Computed values

compound	space group	functional	remark	mixing enthalpy with respect to P4/mmm MgInBr$_{2}$Cl and P4/mmm MgInI$_{2}$Cl [meV atom⁻¹]
MgInIBrCl	No. 47	MS2	doubtful: it includes the strain energy of another functional's geometry	3.833